Computed values

rev-vdW-DF2 predicts that cubic AgBiBr6Cs2 in Fm-3m has a V/N of 36 Å3/atom.
DFT-r2SCAN gives CeThO4 in P4/nmm a V/N of 14 Å3/atom.
r2SCAN+U gives CrVO4-type O4PV a Li insertion capacity of 175 mAh/g and an average lithium insertion voltage of 2.41 V.
a learned potential, on a structure that the potential relaxed and DFT didn't gives orthorhombic BLiSi in Pnma a volume after relaxation with a machine-learning interatomic potential instead of DFT of 10.73 Å3/atom, a ΔE_f with both energy and relaxation from an ML potential instead of DFT of -0.080 eV per atom and a MLIP energy above competing phases (MLIP-relaxed structure, no DFT relaxation) of 128 meV atom⁻¹.
DFT-r2SCAN predicts that WOsSn in F-43m has a V/N of 19 Å3/atom.
DFT-r2SCAN gives cubic Mn3Sn in Pm-3m a magnetization M of 1.1 μB/atom.
r2SCAN+rVV10 gives EuCO3 in R32 a heat of formation of -2.4 eV per atom.
DFT-r2SCAN gives cubic Ce3Ni6Si2 in Im-3m a ρ of 8.16 g/cm3, an E_compound − E_competing phases of 26 meV atom⁻¹, a cohesive energy of 5.02 eV per atom and a density of states at the Fermi energy of 0.94 per eV per atom.